First-principles data

| formula | theory | work of separation [J/m²] | shortest distance across [Å] | interface dipole [eV] |
|---|---|---|---|---|
| hexagonal SrP(10-10)/cubic CdS(110) | r2SCAN+rVV10 | 1.03 | 2.53 | -1.42 |
| cubic PrN(100)/tetragonal CuAlS2(101) | r2SCAN+rVV10 | 0.808 | 1.88 | -1.17 |